Calculated properties

DFT (r2SCAN) gives Ta2VC3 (C2/m) a maximum local moment m_max of 0.83 μB, a saturation magnetization of 0.00 T, an unsigned degree of spin polarisation at EF of 0.00 % and an energy advantage of parallel spin alignment over the best alternative arrangement of -27 meV per magnetic atom.

DFT (r2SCAN) predicts that Ta₂Hf₄Sc₂C₇ (P3̄m1, no. 164) has a maximum local moment m_max of 0.10 μB, a saturation magnetization of 0.00 T, an unsigned degree of spin polarisation at EF of 0.00 % and an energy advantage of parallel spin alignment over the best alternative arrangement of -32 meV per magnetic atom.

DFT (r2SCAN) gives Ga₂Ni₉Fe (P3̄m1, no. 164) a maximum local moment m_max of 3.21 μB, a saturation magnetization of 0.65 T, an unsigned degree of spin polarisation at EF of 48 % and an energy advantage of parallel spin alignment over the best alternative arrangement of 22 meV per magnetic atom.

r2SCAN+rVV10 gives AuCrS2 (R-3m) a maximum local moment m_max of 2.72 μB, a saturation magnetization of 0.00 T and an energy advantage of parallel spin alignment over the best alternative arrangement of -6 meV per magnetic atom.

r2SCAN+U+rVV10 predicts that TlCuSO₅H (P2₁/m, no. 11) (remark: the magnetic order is undecided) has a maximum local moment m_max of 0.74 μB, a saturation magnetization of 0.10 T and an energy advantage of parallel spin alignment over the best alternative arrangement of 0.0 meV per magnetic atom.

hybrid DFT (HSE06) predicts that Mo₃Cu₈SO₁₉F (Pm, no. 6) has a maximum local moment m_max of 0.75 μB and a saturation magnetization of 0.19 T.

DFT (r2SCAN) predicts that FeBa₃N₃ (P6₃/m, no. 176) has a maximum local moment m_max of 1.56 μB, a saturation magnetization of 0.00 T and an energy advantage of parallel spin alignment over the best alternative arrangement of -53 meV per magnetic atom.

DFT (r2SCAN) predicts that NiV₃O (Cmcm, no. 63) has a maximum local moment m_max of 1.21 μB, a saturation magnetization of 0.00 T, an unsigned degree of spin polarisation at EF of 0.00 % and an energy advantage of parallel spin alignment over the best alternative arrangement of -34 meV per magnetic atom.